At the HSE06 at r2SCAN's lattice level, the Si_Hf–V_O complex in tetragonal HfSiO4 in No. 141 (charge +2, Cs symmetry) shows a mean distance from Si to 6 O neighbours (for the defect's Si, 96-site cell) of 1.867 Å.